HF adsorbate on D0₂₃-type ZrAl3(110), Al termination was studied in optB88-vdW//rev-vdW-DF2 (remark: the same calculation in rev-vdW-DF2 missed its lab check on binding energies; some starts fell apart, so it may be short-lived), where its adsorption free energy in the harmonic approximation at 200 °C and 10 Pa equals 0.68 eV, its adsorption free energy in the harmonic approximation at 300 °C and 10 Pa equals 0.88 eV and its adsorption free energy in the harmonic approximation at 400 °C and 10 Pa equals 1.08 eV.
C2H4 adsorbed on Al/Cu-terminated η2-CuAl(001) (axes b < c < a) was studied in RPBE//rev-vdW-DF2 (remark: the same calculation in rev-vdW-DF2 missed its lab check on binding energies), where its adsorption free energy in the harmonic approximation at 200 °C and 10 Pa equals 0.42 eV, its adsorption free energy in the harmonic approximation at 300 °C and 10 Pa equals 0.67 eV and its adsorption free energy in the harmonic approximation at 400 °C and 10 Pa equals 0.92 eV.
HF on θ-CuAl2(101), Al/Cu termination was studied in optB88-vdW//rev-vdW-DF2 (remark: the same calculation in rev-vdW-DF2 missed its lab check on binding energies), where its adsorption free energy in the harmonic approximation at 200 °C and 10 Pa equals 0.67 eV, its adsorption free energy in the harmonic approximation at 300 °C and 10 Pa equals 0.87 eV and its adsorption free energy in the harmonic approximation at 400 °C and 10 Pa equals 1.06 eV.
Al(MeC(NMe)2)Cl2 adsorbed on Al-terminated RuAl(100) (Me-amd: N,N'-dimethylacetamidinate) was studied in optB88-vdW//rev-vdW-DF2 (remark: the same calculation in rev-vdW-DF2 missed its lab check on binding energies), where its adsorption free energy in the harmonic approximation at 400 °C and 10 Pa equals -0.21 eV.
IrO2* on Ir(100) was studied in r²SCAN+rVV10//rev-vdW-DF2 (remark: the same calculation in rev-vdW-DF2 missed its lab check on binding energies), where its adsorption free energy in the harmonic approximation at 200 °C and 10 Pa equals -4.05 eV, its adsorption free energy in the harmonic approximation at 300 °C and 10 Pa equals -3.76 eV and its adsorption free energy in the harmonic approximation at 400 °C and 10 Pa equals -3.48 eV.
Within optB88-vdW//rev-vdW-DF2, PF3 adsorbed on Rh(100) (remark: the same calculation in rev-vdW-DF2 missed its lab check on binding energies) is found to have an adsorption free energy in the harmonic approximation at 200 °C and 10 Pa of -0.59 eV, an adsorption free energy in the harmonic approximation at 300 °C and 10 Pa of -0.34 eV and an adsorption free energy in the harmonic approximation at 400 °C and 10 Pa of -0.10 eV.
Within r²SCAN+rVV10//rev-vdW-DF2, NO adsorbed on the (131) surface of C54-phase TiSi2 with mixed Si/Ti termination (lattice parameters a < b < c) (remark: the same calculation in rev-vdW-DF2 missed its lab check on binding energies) is found to have an adsorption free energy in the harmonic approximation at 200 °C and 10 Pa of -2.53 eV, an adsorption free energy in the harmonic approximation at 300 °C and 10 Pa of -2.27 eV and an adsorption free energy in the harmonic approximation at 400 °C and 10 Pa of -2.01 eV.
Al(EtCp)(CH3)2 adsorbed on Al-terminated NiAl(100) was studied in RPBE//rev-vdW-DF2 (remark: the same calculation in rev-vdW-DF2 missed its lab check on binding energies; an adsorbate's ring lies on the surface, and has nearly left its metal), where its adsorption free energy in the harmonic approximation at 200 °C and 10 Pa equals 0.53 eV, its adsorption free energy in the harmonic approximation at 300 °C and 10 Pa equals 0.87 eV and its adsorption free energy in the harmonic approximation at 400 °C and 10 Pa equals 1.21 eV.
Within rev-vdW-DF2, AlCl(ads) on Ni2Al3(10-11) with Al termination (remark: this method missed its lab check on binding energies) is found to have an adsorption free energy in the harmonic approximation at 200 °C and 10 Pa of -1.04 eV, an adsorption free energy in the harmonic approximation at 300 °C and 10 Pa of -0.81 eV and an adsorption free energy in the harmonic approximation at 400 °C and 10 Pa of -0.57 eV.